{"formula": "Ti2Ag2ZnF14", "sg": "#12", "xc": "hybrid DFT (HSE06)", "mean distance d_avg of the 7 nearest atoms from the Ti site [Å]": 1.940}